DFT results

compound & case & theory & remark & result \\
\hline
oxygen vacancy (V_O) in the vicinity of the β-Ga$_{2}$O$_{3}$(010)/amorphous SiO$_{2}$ interface & 3.7 Å into the β-Ga$_{2}$O$_{3}$ layer from interface 1, site with 3 gallium neighbours & TASK & one site in one model; a metastable level in HSE06; the same calculation in HSE06 missed its lab check & (+2/+1) defect level above E$_{V}$ of β-Ga$_{2}$O$_{3}$ 2.46 eV; (+1/0) defect level above E$_{V}$ of β-Ga$_{2}$O$_{3}$ 2.09 eV \\
oxygen vacancy with an added nitrogen atom near the interface of amorphous Al$_{2}$O$_{3}$ deposited on β-Ga$_{2}$O$_{3}$(-201) & at a depth of 0.7 Å in amorphous Al$_{2}$O$_{3}$ from interface 2 & HISS & one site in one model; a metastable level in HSE06; the defect moves or rebonds away from this site; includes a wider rearrangement of the stack; the same calculation in HSE06 missed its lab check & (+3/+2) defect level above E$_{V}$ of β-Ga$_{2}$O$_{3}$ 2.39 eV \\